{"compound": "L21 Ni2NbGa", "method": "DFT (r2SCAN)", "CIE L*": 75, "CIELAB a*": -1, "b*": 0.00, "C* value in CIELAB color space": 1}
{"compound": "Rb3Th2NpN6", "space_group": "C2/m", "method": "r2SCAN with spin–orbit coupling", "VB spin splitting [meV]": 0.00, "spin-splitting coefficient α_VB [eV Å]": 0.00, "energy separation of the spin-split conduction bands [meV]": 0.00, "conduction-band spin-splitting constant α [eV Å]": 0.00}
{"compound": "CaAgAl4", "space_group": "No. 63", "method": "DFT (r2SCAN)", "formation enthalpy [eV/atom]": -0.19}
{"compound": "Ti4PdAl", "space_group": "No. 123", "method": "DFT (r2SCAN)", "C11 [GPa]": 199, "C12 [GPa]": 97.9, "C13 [GPa]": 119, "C33 [GPa]": 150, "C44 [GPa]": 98.5, "C66 [GPa]": 78.4}